DFT results

compound	space group	method	N(E) within ~0.2 eV of E_F [states/eV per atom]
IrPdNi2Si2Ge2	Pm	r2SCAN meta-GGA	0.289